Simulation summary

cubic TaScCaBaO$_{6}$ (F-43m) was studied in HSE06 (remark: doubtful: the cell and its end members may not have kept one structure), where its energy of mixing from Ba2ScTaO6 and Ca2ScTaO6 in the Fm-3m structure equals 10.30 meV/atom.